Calculated properties

Sc2ZrN3(001) surface (Immm, no. 71), 9.5 Å thick film by r2SCAN meta-GGA → density of states within about 0.2 eV of the Fermi energy 0.312 states/eV per atom
Ti4Mo3 (R-3m) by HSE06 hybrid DFT → density of states within about 0.2 eV of the Fermi energy 0.957 states/eV per atom
Ni6SnTe2(100) surface (I4mm, no. 107), 7.5 Å thick film by mBEEF → density of states within about 0.2 eV of the Fermi energy 0.776 states/eV per atom
Ru3Co2Ni(11-20) surface (P3m1, no. 156), 5.3 Å thick film by r2SCAN meta-GGA (remark: doubtful) → density of states within about 0.2 eV of the Fermi energy 1.003 states/eV per atom, spin polarisation in the vicinity of the Fermi level -36.73 %, largest on-site spin moment 2.111 μB